DFT results

- N(CH3)2 adsorbed on Mo/Si-terminated tetragonal MoSi2(110): RPBE//rev-vdW-DF2 (remark: the same calculation in rev-vdW-DF2 missed its lab check) energy of formation from CH4(g), NH3(g) and H2(g) 2.19 eV
- extra H atom at an interstitial site near the amorphous HfO2/amorphous In2O3 interface, d = 0.6 Å from interface 1 into a-In2O3, bonding: 1 O (q = +1), 2 Hf + 1 In (q = -1), EF = VBM of a-In2O3, reference: molecular H2: HSE06 hybrid DFT (remark: one site in one model; its depth differs with its charge; not checked against measurements) defect formation energy in charge state +1 -3.04 eV
- Ru(C6H6) adsorbed on Al-terminated RuAl(100) precovered with 9.3 Al per nm², 1.07 nm² cell: optB88-vdW//rev-vdW-DF2 (remark: the same calculation in rev-vdW-DF2 missed its lab check on clean surfaces) E_form (ref. Ru(s), CH4(g), H2(g)) 4.71 eV, adsorption energy relative to that on the clean surface (positive = destabilized) -0.78 eV
- NH2NH adsorbed on Mo(110) precovered with 5.3 I per nm², 1.12 nm² cell: r²SCAN+rVV10//rev-vdW-DF2 (remark: the same calculation in rev-vdW-DF2 missed its lab check on clean surfaces) formation energy ΔEf with respect to gaseous NH3 and H2 0.23 eV, adsorption energy relative to that on the clean surface (positive = destabilized) 0.58 eV
- CH3CH2O adsorbed on Ru(0001) precovered with p-cymene at 0.6 molecules per nm², 1.59 nm² cell, cymene: p-cymene: r²SCAN+rVV10//rev-vdW-DF2 (remark: the same calculation in rev-vdW-DF2 missed its lab check on clean surfaces) energy of formation from CH4(g), H2O(g) and H2(g) 0.82 eV
- SiH3SiH2_ad on the Si-terminated (112) facet of tetragonal WSi2 in the presence of 9.6 preadsorbed silicon atoms per nm², cell cross-section 1.24 nm^2: r²SCAN+rVV10//rev-vdW-DF2 (remark: the same calculation in rev-vdW-DF2 missed its lab check on clean surfaces; the surface itself rearranges) formation energy ΔEf with respect to gaseous SiH4 and H2 -1.08 eV, adsorption energy relative to that on the clean surface (positive = destabilized) -0.07 eV
- fluorine interstitial defect in amorphous In-Ga-Zn oxide of metal composition In:Ga:Zn = 2:3:1, site where it relaxes to a fluoride ion in the -1 charge state, F coordinated to Ga (1.96 Å) and Zn (2.04 Å), Fermi level at the CBM, relative to ½F2: DD-PBE0 (remark: a learned potential made the glass; not checked against measurements; one site in one model; includes a lasting rearrangement of the glass) formation energy in charge state -1 -3.19 eV
- HCOO on CO-precovered Ir(111) (3.9 CO/nm²), cell cross-section 1.03 nm^2: optB88-vdW//rev-vdW-DF2 (remark: the same calculation in rev-vdW-DF2 missed its lab check on clean surfaces) energy of formation from H2O(g), CH4(g) and H2(g) 1.12 eV, adsorption energy relative to that on the clean surface (positive = destabilized) 0.12 eV
- oxygen interstitial defect in amorphous In-Ga-Zn oxide of metal composition In:Ga:Zn = 1:3:6, at a site where it rests at charge 0 as a peroxide ion, with O bonded to Ga at 1.92 Å, Zn at 2.02 Å, and O bonded to Zn at 2.05 Å, Zn at 2.06 Å, In at 2.65 Å, Fermi level at the conduction band minimum, against ½O2: HSE06 (relaxed in HSE06) (remark: a learned potential made the glass; not checked against measurements, and a related check on crystals missed; one site in one model) formation energy in charge state -1 0.21 eV
- interstitial O near the interface of SiO2 on the polar faces of Al0.25Ga0.75N, 2.4 Å into the Al0.25Ga0.75N from interface 2, the N face, (000-1), of Al0.25Ga0.75N against SiO2, bonded to 2 Al + 2 Ga at charge +2, bonded to 2 Al + 1 Ga at charge -2, Fermi level at the VBM of Al0.25Ga0.75N, against O2 molecules: r2SCAN meta-GGA (remark: one site in one model; includes a wider rearrangement of the stack; the defect moves or rebonds away from this site; its depth differs with its charge; not checked against measurements) defect formation energy in charge state +1 -0.51 eV
- CH3C(O)2CHC(CH2)O adsorbed on Rh(100): r²SCAN+rVV10//rev-vdW-DF2 (remark: the same calculation in rev-vdW-DF2 missed its lab check) energy of formation from CH4(g), H2O(g) and H2(g) 4.76 eV
- O interstitial close to the SiO2/Si(001) interface, 1.5% biaxially strained in tension, 0.5 Å into the Si from interface 1, bonded to 2 Si at charge 0, Fermi level at the VBM of Si, against O2 molecules: r2SCAN meta-GGA (remark: one site in one model; includes a wider rearrangement of the stack; the defect moves or rebonds away from this site; not checked against measurements) defect formation energy in charge state 0 -4.58 eV
- Si-on-Hf substitution near the interface between an orthorhombic Hf0.5Zr0.5O2(100) overlayer and amorphous SiO2, 4.5 Å into the orthorhombic Hf0.5Zr0.5O2 from interface 1, at a site bonded to 7 O, Fermi level at the VBM of orthorhombic Hf0.5Zr0.5O2, against Si and hcp Hf: r2SCAN meta-GGA (remark: one site in one model; not checked against measurements) defect formation energy in charge state 0 4.50 eV, defect formation energy in charge state -1 8.73 eV, defect formation energy in charge state -2 12.84 eV
- vacant As site close to the coherent, pseudomorphic In0.5Ga0.5As/InP(001) interface, 3.7 Å into the In0.5Ga0.5As from interface 1, at a site bonded to 2 Ga + 2 In, Fermi level at the VBM of In0.5Ga0.5As, against grey As: HSE06 hybrid DFT (remark: one site in one model; the defect moves or rebonds away from this site; not converged with the cell's size; not checked against measurements) defect formation energy in charge state -3 5.73 eV
- H interstitial near the a-SiO2/β-Ga2O3(-201) interface, 1.6 Å into the amorphous SiO2 from interface 2, bonded to 1 O at charge +1, bonded to 1 Ga at charge -1, Fermi level at the VBM of β-Ga2O3, against H2 molecules: HSE06 hybrid DFT (remark: one site in one model; not checked against measurements) defect formation energy in charge state -1 4.03 eV
- O interstitial in amorphous In2O3, site where it relaxes to a peroxide ion at charge 0, O bonded to In (2.16, 2.22 Å) and its partner O to In (2.11, 2.33, 2.53 Å), EF at the conduction band bottom, against ½O2: HSE06 hybrid DFT (remark: a learned potential made the glass; not checked against measurements, and a related check on crystals missed; one site in one model) formation energy in charge state -2 -0.53 eV
- near-interface arsenic vacancy in the Al2O3/In-terminated InAs(001) stack, 8.2 Å into the InAs from interface 2, the lower cation-terminated (001) face of InAs against Al2O3, at a site bonded to 4 In, Fermi level at the VBM of InAs, against grey As: HSE06 hybrid DFT (remark: one site in one model; not checked against measurements) defect formation energy in charge state +3 2.17 eV, defect formation energy in charge state +2 2.46 eV, defect formation energy in charge state +1 2.15 eV, defect formation energy in charge state 0 2.89 eV, defect formation energy in charge state -1 3.42 eV
- CH3C(CH2)NH on the mixed hafnium/nitrogen-terminated HfN (100) surface: rev-vdW-DF2 (remark: this method missed its lab check) energy of formation from CH4(g), NH3(g) and H2(g) 1.28 eV
- Ni(PF3)2 surface species on a Ni2Al3(10-11) slab with aluminum termination: RPBE//rev-vdW-DF2 (remark: the same calculation in rev-vdW-DF2 missed its lab check) energy of formation from Ni(s), HF(g), PH3(g) and H2(g) -4.35 eV
- near-interfacial C atom occupying one Si site in a stack of SiO2 on the polar planes of 4H-SiC, 1.3 Å into the amorphous SiO2 from interface 1, the Si face, (0001), of 4H-SiC against SiO2, at a site bonded to 4 O, Fermi level at the VBM of 4H-SiC, against graphite and Si: HISS (remark: one site in one model; not checked against measurements) defect formation energy in charge state 0 6.40 eV
- V_O defect in the interface region of Al2O3 on Si(001), 2.3 Å into the amorphous Al2O3 from interface 2, the lower (001) face of Si against Al2O3, at a site bonded to 3 Al, Fermi level at the VBM of Si, against O2 molecules: HSE06 hybrid DFT (remark: one site in one model; includes a wider rearrangement of the stack; not checked against measurements) defect formation energy in charge state +1 5.03 eV
- interstitial H near the interface of pseudomorphic Al0.25Ga0.75As on GaAs(001), 5.6 Å into the Al0.25Ga0.75As from interface 1, bonded to 1 As + 1 Ga at charge +1, bonded to 1 Al at charge -1, Fermi level at the VBM of GaAs, against H2 molecules: HISS (remark: one site in one model; its depth differs with its charge; not checked against measurements) defect formation energy in charge state -1 2.42 eV
- adsorbed atomic H on Al/Sc-terminated, (111)-oriented Al3Sc predosed with Sc to a coverage of 10.3 × 10¹⁴ adatoms/cm², cell cross-section 1.16 nm^2: optB88-vdW//rev-vdW-DF2 (remark: the same calculation in rev-vdW-DF2 missed its lab check on clean surfaces; the program warned about an electronic state) formation energy referenced to gas-phase H2 -1.09 eV, adsorption energy relative to that on the clean surface (positive = destabilized) -0.65 eV
- adsorbed NH2 on θ-CuAl2(101) with mixed Al/Cu termination: rev-vdW-DF2 (remark: this method missed its lab check) formation energy ΔEf with respect to gaseous NH3 and H2 -0.95 eV